Computed values

Fe<sub>7</sub>Ru [Im-3m] was studied in MACE-MPA-0 (machine-learned potential), where its bulk elastic modulus equals 198 GPa.